DFT results

| formula | space group | system | method | remark | result |
|---|---|---|---|---|---|
| γ′-Ni₄N | - | -2.4% biaxial strain in the (001) plane, other dimensions held | PBEsol+DMFT | - | calculated bandgap 0.00 eV |
| B2 RhAl | - | +1% biaxial strain in the (111) plane | LDA | - | cell volume per atom 13.1 Å^3/atom |
| orthorhombic ordered AlP₀.₅Sb₀.₅ | #26 | - | r2SCAN+D3(BJ)-ATM | - | lowest optical phonon frequency at Γ (imaginary shown as negative) 57.52 cm^-1 |
| CaHSCl | P63mc | on the lattice of SrHSCl | r²SCAN | without LO-TO splitting | highest Γ-point phonon frequency 2705 cm^-1 |